Computed values

Task: estimate the HSE06 result for a Mn dopant on a La site (Mn_La) in A-La2O3 (charge +2, spin 1, about C3v symmetry, nucleus: Mn with 4 O at 1.68 to 1.73 Å, part of the defect and with the most spin) (remark: transition-metal guests' couplings missed their lab check; the orbital term is left out, and may be large).
Answer: isotropic part of the manganese-55 hyperfine interaction -96.9 MHz and axial hyperfine constant b(⁵⁵Mn) (A∥ = A_iso + 2b) 46.6 MHz

Task: estimate the r²SCAN+rVV10 result for F-substituted SrO-terminated tetragonal SrTiO3(001), initially bare, with 5.0 O per nm² each swapped for 2 F (1.21 nm² cell) (remark: a rebuilt layer, which a real surface needn't reach; from a provisional projection).
Answer: mean F-Ti ICOHP (added F bonded to 3 Sr and 1 Ti, with at least one of those over 0.6 Å above it) -2.53 eV, mean F-Ti bond order ICOBI (added F bonded to 3 Sr and 1 Ti, with at least one of those over 0.6 Å above it) 0.27, mean F-Sr ICOHP (added F bonded to 3 Sr and 1 Ti, with at least one of those over 0.6 Å above it) -0.68 eV and mean F-Sr bond order ICOBI (added F bonded to 3 Sr and 1 Ti, with at least one of those over 0.6 Å above it) 0.07

Q: What does r²SCAN+rVV10 give for the etch step (*N)2(*NH)SiH + HF(g) + HF(g) → (*N)2SiHF···*NH2 + HF(g) (HF adding across the Si-N back bond (to *NH), with a second HF as the proton's relay) on β-Si3N4(0001) with 6.0 Si-H and 6.0 NH per nm² (1.50 nm² cell)?
A: The ΔE_ZPE, adsorbed reactant to TS is 0.05 eV, the ΔE_ZPE of the transition state vs. separated reactants is 0.19 eV, the ZPE correction to the coadsorption energy of both molecules before reaction is 0.14 eV and the ΔE_ZPE (separated reactants → separated products) is 0.17 eV.

Task: estimate the r²SCAN ΔSCF on r²SCAN+rVV10 geometries result for a C atom (in CHO2; bonded to H and 2 O) of reacted HCOOH (split into CHO2 (on Hf) and H (on O)) on amorphous HfO2 with 6.7 F per nm² (coverage 0.84 per nm²) (remark: not checked against measurements; one small patch, and a learned potential made the glass; the surface is metastable, as it has a lower form; other products may be lower; less sure, as electrons probably drifted into a level that the hole pulls down).
Answer: C 1s core-electron binding energy shift (ΔCEBE) from C attached to H and 2 O in gaseous HCOOH -1.59 eV and screening contribution to the C 1s CLS with respect to C bonded to H and 2 O in HCOOH(g) -2.07 eV